Computed values

compound, symmetry, system, method, remark, result
tetragonal MoAgNi2, I4/mmm, -, r²SCAN, doubtful, Drude plasma energy (along c) 3.465 eV
tetragonal BaCaSb2N2, P-4m2, -, GGA-PBEsol, doubtful: two programs disagree under PBEsol, "Drude plasma energy (along c) 1.637 eV; resistivity times mean free path, ρλ (along c) 81.20 10⁻¹⁶ Ω m²"
tetragonal TaZnGaGe, I-4m2, -, GGA-PBEsol, doubtful, Drude plasma energy (along c) 3.199 eV
Pt5Al, P4/mmm, -, r²SCAN, doubtful, Drude plasma energy (along c) 4.853 eV
tetragonal BaZnSiGe2, I4mm, -, GGA-PBEsol, doubtful, "Drude plasma energy (along c) 2.261 eV; resistivity times mean free path, ρλ (along c) 63.71 10⁻¹⁶ Ω m²"
Ti4MoAl, P4/mmm, on the lattice of V4MoAl, r²SCAN, doubtful, Drude plasma energy (along c) 2.030 eV
trigonal Ru2Al3, P-3m1, -, GGA-PBEsol, doubtful, Drude plasma energy (along c) 3.134 eV
tetragonal Mo2NbRu2Cu, P4mm, -, r²SCAN, doubtful, "Drude plasma energy (along c) 4.801 eV; resistivity times mean free path, ρλ (along c) 14.65 10⁻¹⁶ Ω m²"